First-principles data

With PBE0-1/3, we obtain for rhombohedral Ag3AuInLa (R3m, #160) (remark: doubtful: it includes the strain energy of another functional's geometry) an energy of mixing from LaAg4In and LaAu4In in the F-43m structure of -20.44 meV/atom.